DFT results

PBEsol run on alpha-elemental tin [Fd-3m, cubic], (001) surface plane, H-terminated 4.9 Å slab finished: slab thickness between the outermost non-H nuclei = 3.162 Å, smallest separation between two non-hydrogen atoms = 2.800 Å
RPBE run on Ga6PAs2Sb3 [Pm, monoclinic], neutral point defect Vac(Sb) (site 2 of 3), cell size N_atoms = 24 (remark: doubtful) finished: total spin moment per cell = 0.291 μ_B, largest on-site spin moment = 0.069 μ_B
vdW-DF-C09 run on LuVAs2Cl2 [Pm, monoclinic], two-dimensional crystal, 2 layers thick (remark: doubtful) finished: conduction band minimum below the vacuum level = 5.10 eV
LDA run on W2SSe3 [P3m1, trigonal], neutral point defect Vac(W) (next to 3 S and 3 Se), relative to the pure elements, supercell of 24 atoms (remark: doubtful: it includes the strain energy of another functional's geometry) finished: E_f = 5.38 eV
r2SCAN run on Al5As4Sb [I-4m2, tetragonal], (100) surface plane, 8.2-Å-thick slab finished: ionisation energy = 5.24 eV
r2SCAN run on Mg4CdZnO6 [P2/m, monoclinic], neutral point defect Vac(Mg) (site 2 of 2), cell size N_atoms = 24 finished: total spin moment per cell = 2 μ_B, largest on-site spin moment = 0.403 μ_B
LDA run on alpha-sodium trioxovanadate(V), (001) surface plane, 8.4-Å-thick slab (remark: doubtful: it includes the strain energy of another functional's geometry) finished: surface energy = 0.54 J/m²
PET-OMat-S (machine-learned potential) run on TiMoTe4 [P-6m2, hexagonal], vanadium at the molybdenum position, 1 of 4 replaced (remark: doubtful: it includes the strain energy of another functional's geometry) finished: substitution energy E_sub = -0.08 eV